Calculated properties

## trigonal Ac$_2$GeCl$_2$ (P$\bar{3}$m1), at 300 K
r²SCAN+rVV10 results
κ$_{lat}$ (a axis): 3.0 W/(m K)
κ$_{lat}$ (b axis): 3.0 W/(m K)
lattice thermal conductivity along [001]: 1.9 W/(m K)

## monoclinic Mg$_3$PdO$_2$(BO$_3$)$_2$ (C2/m)
r²SCAN results
√⟨u²⟩ per Cartesian component for Mg at 0 K: 0.049 angstrom
√⟨u²⟩ per Cartesian component for Pd at 0 K: 0.028 angstrom
√⟨u²⟩ per Cartesian component for B at 0 K: 0.050 angstrom
√⟨u²⟩ per Cartesian component for O at 0 K: 0.052 angstrom

## cubic Sm$_3$Sb$_5$O$_{12}$ (I$\bar{4}$3m)
HSE results
ε$_{inf}$: 4.38
RI: 2.09
birefringence: 0.000
R (below E$_g$): 0.125
electronic dipole polarizability: 41.4 Å³ per formula unit

## orthorhombic Ag$_3$NbSe$_2$S$_2$ (Cmm2)
r²SCAN+rVV10 and r²SCAN results
remark: signs depend on the cell's orientation
e$_{15}$: 0.04 C/m2
e$_{24}$: -0.05 C/m2
e$_{31}$: 0.04 C/m2
e$_{32}$: -0.05 C/m2
e$_{33}$: -0.01 C/m2